Calculations on Ta at the Σ5 (310)[001] symmetric tilt grain boundary in fcc Ir (segregant areal density 1.07 nm^-2) with RPBE (remark: the same calculation in r2SCAN missed its lab check) yield a most negative segregation energy among the sites, from the most stable site in bulk Ir (negative = attractive) of -0.31 eV.